DFT results

We ran PBEsol on Ti on Hf's site in a stack of amorphous HfO₂ between Ru(0001) electrodes (N = 10.5×10¹³ cm⁻², 2.8 Å from the electrode's outermost plane at interface 1, site with 5 O and 3 Ru bonds) (remark: one site in one model) and found that its defect-induced gain in Bader electrons of the electrode is -0.08 and its qB(Ti), the net Bader charge is 1.96 e.